Compound; Symmetry; Case; Functional; Result
monoclinic Ag2 Au1 In2 Pd2; C2/m; (100) facet, 9.1 Å thick film; HSE03; calculated band gap 0.00 eV
trigonal plutonium(III) oxysulfide; P-3m1; neutral vacant O site, pure-element reservoirs, 30-atom supercell; MACE-MPA-0 (machine-learned potential); defect formation energy 5.49 eV